Calculated properties

cyclo-CH(CH₂CH₃)CH₂CH₂CH₂CH₂CH₂_ads at the Ru(101̄1) surface by optB88-vdW//rev-vdW-DF2 (remark: the same calculation in rev-vdW-DF2 missed its lab check) => surface binding energy of the adsorbate, E_b (negative if bound) -1.11 eV, energy of formation from CH₄(g) and H₂(g) 3.90 eV
free-standing HfO₂ slab (parent phase: monoclinic P21/c, orientation: (1̄01), cation layers: 8), 35 Å² surface cell with 3 O chemisorbed on each side of the slab in a peroxide configuration by r2SCAN+rVV10 (remark: the same calculation in HSE06 missed its lab check; the k-mesh can miss a band edge) => ionisation energy I from bulk E_v (mean of top and bottom faces) 8.45 eV